Simulation summary

When the (31-41) twin boundary in WC-type TaN is calculated with r2SCAN (remark: not checked against measurements), the grain boundary energy is 3.189 J/m² and the excess volume per area is 0.61 Å.

We ran PBEsol + Landauer transport on the Σ29 (423)[11-2] symmetric tilt grain boundary in rock-salt TiN (remark: the same calculation in r2SCAN missed its lab check on pure metals' clean boundaries) and found that its specific resistance is 1.12 fΩ m², its mean electron reflection probability is 59.2 % and its Landauer conductance per area is 0.5296 ×10¹⁵ S/m².

When gaseous GeMe3I (name: iodotrimethylgermane) is calculated with ωB97M-V without VV10//ωB97X-D3(BJ) (remark: not checked against measurements), the mean static electronic polarizability is 15.7 Å³.

When Cu_2 supported on α-cristobalite SiO2(101) with Si-CH3 groups at a coverage of 4.9 nm⁻² (without surface reaction) is calculated with r2SCAN+rVV10 (remark: this method missed its lab check), the energy of the heaped or upright form less the flat-lying form is -0.26 eV.

When the reaction Al(N(CH3)2)2* → Al(N(CH3)2)* + N(CH3)2* on Al/Sc-terminated Al3Sc(111) is calculated with harmonic transition-state theory on r2SCAN+rVV10//rev-vdW-DF2 (remark: the same calculation in rev-vdW-DF2 missed its lab check on barriers), the log10 of the forward rate constant in s⁻¹ (200 °C) is 5.9, the log10 of the forward rate constant in s⁻¹ (300 °C) is 7.3, the log10 of the forward rate constant in s⁻¹ (400 °C) is 8.2 and the log10 of the backward rate constant in s⁻¹ (300 °C, per site at unit coverages) is 9.3.

We ran r2SCAN on a Hf atom (bonded to 7 O at 2.00 to 2.30 Å; bonded to the added O; 2.7 Å into the monoclinic HfO2(010) from the electrode's outer plane) at interstitial O (1.5 Å into the monoclinic HfO2(010) from the electrode's outer plane) in a stack of m-HfO2(010) between two W(110) contacts (5.6 extra O/nm²) (remark: one small model of the interface) and found that its Bader charge of Hf (ground state) is 2.64 e and its gain of electrons on the atom with a core hole (in the bands within about 1 eV of the Fermi level) is 0.43.

We ran PBE0-D3(BJ)//ωB97X-D3(BJ) on dissociative ionization of gas-phase SnCl3(NC4H8) by electron impact to give SnCl2(NC4H8)⁺ + Cl + 2e⁻ (ligand: pyrrolidino) (remark: not checked against measurements) and found that its thermochemical threshold energy at 0 K is 11.06 eV.

We ran PBEsol on the W adatom on Si-terminated W5Si3-type W5Si3(110) (top atoms shifted to the lowest form found in the cut's own cell) (remark: the same calculation in r2SCAN missed its lab check on pure metals' adatoms) and found that its migration barrier (along [001]) is 1.26 eV, its activation energy of diffusion, formation plus migration (along [001], stoichiometric crystal at 300 °C) is 3.32 eV, its migration barrier counted from the lowest metastable state on its path (along [001]) is 0.76 eV, its migration barrier (across [001]) is 1.51 eV and its activation energy of diffusion, formation plus migration (across [001], stoichiometric crystal at 300 °C) is 3.57 eV.